InAlN2 (space group R3m), carbon-for-nitrogen substitution (C_N) (next to 1 Al and 3 In), sublattice concentration 1/14; PBEsol; a 3.298 angstrom; lattice parameter c 16.53 angstrom; average nearest-neighbor distance at the 4-coordinate dopant site 2.066 angstrom; relative variation of the volume per atom 0.664 %
(11-20)-oriented HgCd2ZnO4 surface (space group P3m1), t_film = 5.2 Å; SevenNet-0 (machine-learned potential); E_surf 0.47 J/m²
Ni2Zn2SbAs (space group P4mm), neutral Sb vacancy, 24-atom cell; PBEsol; N(E) within ~0.4 eV of EF 0.473 states/eV per atom
AlN, neutral vacant aluminum site (Va_Al), periodic cell with 36 atoms; HSE06@PBE (remark: doubtful); net μ_spin per cell 3 μB